Simulation summary

According to r2SCAN+rVV10, GeAs2Te4 in No. 166 has a crystallographic density Dx of 6.22 g/cc and a cohesion energy of 2.88 eV atom⁻¹. In experiments on it, the density is 6.26 g/cm³ (trigonal, X-ray density).
At the r2SCAN+U level, orthorhombic yttrium orthoferrite shows a crystallographic density Dx of 5.67 g/cc and an E_compound − E_competing phases of -12 meV atom⁻¹. When it is measured, the density is 5.667 g/cm³ (perovskite, from unit-cell volume).
According to r2SCAN meta-GGA, PdFeCa2O6 in No. 14 has a crystallographic density Dx of 5.11 g/cc, an E_compound − E_competing phases of 38 meV atom⁻¹ and a cohesion energy of 4.94 eV atom⁻¹.
According to r2SCAN meta-GGA, TiSc3O6 in No. 146 has a crystallographic density Dx of 4.06 g/cc, an E_compound − E_competing phases of 58 meV atom⁻¹ and a cohesion energy of 7.01 eV atom⁻¹.
According to r2SCAN meta-GGA, NbTi5C5 in No. 12 has a crystallographic density Dx of 5.25 g/cc, an E_compound − E_competing phases of 32 meV atom⁻¹, a cohesion energy of 7.08 eV atom⁻¹ and a DOS at EF of 0.34 per eV per atom.
At the r2SCAN meta-GGA level, Bi2Mg2Ba in No. 164 shows a crystallographic density Dx of 5.85 g/cc, an E_compound − E_competing phases of -100 meV atom⁻¹ and a cohesion energy of 2.80 eV atom⁻¹. When it is measured, the density is 5.95 g/cm³ (Al2CaSi2 type, X-ray density).
At the r2SCAN meta-GGA level, Ti2CAs in P63/mmc shows a crystallographic density Dx of 5.72 g/cc, an E_compound − E_competing phases of 14 meV atom⁻¹, a cohesion energy of 5.97 eV atom⁻¹ and a DOS at EF of 0.64 per eV per atom.
At the r2SCAN+U level, V12Sr16O39 in No. 1 shows a crystallographic density Dx of 5.25 g/cc, an E_compound − E_competing phases of -1 meV atom⁻¹ and a DOS at EF of 0.03 per eV per atom.
At the r2SCAN meta-GGA level, ordered CuBSe0.5S1.5 in No. 5 shows a crystallographic density Dx of 4.57 g/cc, an E_compound − E_competing phases of 21 meV atom⁻¹ and a cohesion energy of 4.32 eV atom⁻¹.
At the r2SCAN meta-GGA level, CoMn2 in No. 74 shows a crystallographic density Dx of 7.46 g/cc, an E_compound − E_competing phases of 117 meV atom⁻¹, a cohesion energy of 3.84 eV atom⁻¹ and a DOS at EF of 0.40 per eV per atom.
At the r2SCAN meta-GGA level, Ni2ZnSi2 in P-3m1 shows a crystallographic density Dx of 6.36 g/cc, an E_compound − E_competing phases of 19 meV atom⁻¹ and a DOS at EF of 0.22 per eV per atom.
According to r2SCAN meta-GGA, ZrIrZn in Cmcm has a crystallographic density Dx of 11.32 g/cc, an E_compound − E_competing phases of -118 meV atom⁻¹, a cohesion energy of 5.56 eV atom⁻¹ and a DOS at EF of 0.36 per eV per atom.
According to r2SCAN meta-GGA, alpha-quartz silica in No. 152 has a crystallographic density Dx of 2.63 g/cc, an E_compound − E_competing phases of -390 meV atom⁻¹ and a cohesion energy of 6.47 eV atom⁻¹. When it is measured, the density is 2.651 g/cm³ (low quartz (trigonal)) and the cohesive energy is 1859 kJ/mol (α-quartz, 298 K, enthalpy of atomisation from thermochemical data).
According to r2SCAN+U, 1T-MnLi2O2 has a crystallographic density Dx of 3.65 g/cc and an E_compound − E_competing phases of 6 meV atom⁻¹.
At the r2SCAN+U level, MoYO3 in No. 62 shows a crystallographic density Dx of 6.25 g/cc and an E_compound − E_competing phases of -22 meV atom⁻¹.
At the r2SCAN meta-GGA level, OsSc3C4 in No. 71 shows a crystallographic density Dx of 6.72 g/cc, an E_compound − E_competing phases of 2 meV atom⁻¹, a cohesion energy of 6.88 eV atom⁻¹ and a DOS at EF of 0.28 per eV per atom.